At the DFT-HSE06 level, S substituting for Cl in CsMgTlCl6 (P312) (1 in 18) shows a substitutional energy of 2.52 eV.
According to DFT-PBEsol, the Zn4Zr5Sc (1 1 0) surface (P4/mmm, No. 123) (9.2 Å film) has a work function Φ of 3.94 eV.
At the SevenNet-l3i5 (machine-learned potential) level, In4Pt2SrBa (P-1, No. 2) shows a cell volume per atom of 26.5 Å3/atom.
At the DFT-r2SCAN level, Ca2SrFeO6 (I4/m) (remark: doubtful) shows a N(E) within ~0.4 eV of EF of 0.141 states/eV per atom and a spin polarization near the Fermi level of -98.73 %.